DFT results

compound, symmetry, theory, remark, result
CsPb2SnO6, "C2/m, #12", r2SCAN, -, density 5.93 g/cm³; cohesive energy 3.97 eV/atom; states at Fermi level 0.18 per eV per atom
B9O, C2/m, r2SCAN, -, formation energy -0.50 eV per atom
Li2NiHfO4, "I-4m2, #119", r2SCAN, -, shear modulus 102 GPa; Young's modulus 248 GPa
Cs2Ag2ZrSe4, "C222, #21", HSEsol, -, computed least direct gap 3.12 eV; density 5.29 g/cm³; energy above competing phases -23 meV/atom
DyVO4, "I41/amd, #141", r2SCAN, 4f moments left out, net magnetic moment 0.00 μB per atom
YNi3B, "Imma, #74", r2SCAN, -, density 6.79 g/cm³; energy above competing phases 30 meV/atom; cohesive energy 5.31 eV/atom; states at Fermi level 0.51 per eV per atom
TmAu3, "I4/mmm, #139", PBE, -, formation energy -0.70 eV per atom
Nd2CuZn, Fm-3m, r2SCAN, 4f moments left out, net magnetic moment 0.00 μB per atom
Mg2CrRuO6, "R3, #146", r2SCAN+U, -, formation energy -2.24 eV per atom
Li2NdIn, Fm-3m, r2SCAN, 4f moments left out, net magnetic moment 0.00 μB per atom
Bi2CuO4, "Pnnm, #58", r2SCAN, -, net magnetic moment 0.00 μB per atom
BaPt4Se6, "C2/m, #12", r2SCAN, -, formation energy -0.77 eV per atom
Na2PtH4, I4/mmm, HSE06 with spin-orbit coupling, -, band gap with spin-orbit coupling in HSE06 2.96 eV; spin splitting at the valence edge in HSE06 0.000 meV; Rashba coefficient of the valence edge in HSE06 0.00 eV Å; spin splitting at the conduction edge in HSE06 0.000 meV; Rashba coefficient of the conduction edge in HSE06 0.00 eV Å; valley splitting of the valence edge in HSE06 0.000 meV
Y(OH)2F, Pmmn, HSE06, -, computed band gap 6.76 eV
Rb2SiAs2, Ibam, HSEsol, -, volume 31.4 Å³ per atom
LiMgP, "Fddd, #70", LAK, -, net magnetic moment 0.00 μB per atom